## Rh4Pd2Pt (R-3m), (0001) face
r2SCAN meta-GGA results
remark: on (0001), with the saddle 0.06 eV below the gas
barrier to splitting gaseous H2 in r2SCAN: 0 eV

## Co2ZnGa4Ge (P-1), (111) face
r2SCAN meta-GGA results
remark: on the ZnGa2 side of (111), nearest to Co
barrier to splitting gaseous H2 in r2SCAN: 0.1 eV